[WC] ScSiGe [Cmcm]: computed band gap = 0.00 eV
[HSE06] PdCu4Ag2In2 [C2/m] (remark: doubtful: it relaxed to a cell whose proportions differ from the given one's by over 8%): DOS near EF (about ±0.2 eV) = 0.259 states/eV per atom